Simulation summary

Task: estimate the DFT (r2SCAN) result for UCo2Ni2Sn [Imm2, No. 44] (ε_biax = +1.2% in the (100) plane).
Answer: computed energy band gap 0.00 eV

Task: estimate the GAM result for Co2Pt2Rh3 [R3m, No. 160] (at the lattice parameters of Co2Pt2Cu3).
Answer: computed energy band gap 0.00 eV

Q: What does hybrid DFT (HSE06) give for MgZnSeTe [Pmm2, No. 25]?
A: The computed energy band gap is 2.23 eV.

Q: What does DD-RSH-CAM give for LiNbO3-type MgTiO3 [R3c]?
A: The computed energy band gap is 6.65 eV.
Measurements on MgTiO3 (R-3) find a band gap of 3.7 eV (298 K).

Q: What does HSE06+D3 give for C6HI2N3O6 [C2, No. 5] (under 1.5 GPa pressure)?
A: The computed energy band gap is 2.78 eV.

Q: What does optB88-vdW give for hexagonal W2N3 (under 6 GPa pressure)?
A: The computed energy band gap is 0.00 eV.

Task: estimate the DFT-PBEsol result for K2CuC2O6 [Fdd2, No. 43].
Answer: computed energy band gap 0.70 eV

Q: What does hybrid DFT (HSE06) give for HfTi3Si2C6 [P3m1, No. 156] (uniaxial [11-20] strain of +0.8%)?
A: The computed energy band gap is 1.38 eV.